First-principles data

Al6AsP2Sb3 (space group Cm) by r²SCAN => volume 25.2 Å³/atom
L12 AlFe3, (111) surface plane, 4.2 Å thick by PBEsol => surface energy 2.33 J/m2
W2MoS4Se2, sheet by r²SCAN => energy of formation -0.83 eV/atom
rock-salt RbBr (space group Fm-3m), (001) surface, 17.0 Å film by PBEsol => mean distance to the nearest neighbour 3.405 Å, distance between the film's outermost nuclei 13.70 Å, shortest distance between two atoms 3.385 Å
SnTaVS6 (space group P312) by LDA => net moment 0.09 μB/atom
WC (space group R3m), neutral C-site vacancy (site 1 of 2), 28-atom supercell by rev-vdW-DF2 => density of states within about 0.4 eV of the Fermi level 0.419 states/eV per atom
HfTiN2 (space group P-3m1) by RPBE (remark: doubtful: it includes the strain energy of another functional's geometry) => energy of formation -1.40 eV/atom
Li3GdAg4 (space group Im-3m) by LAK (remark: doubtful: the cell and its end members may not have kept one structure) => energy of mixing from GdAg and LiAg in the Pm-3m structure 113.9 meV/atom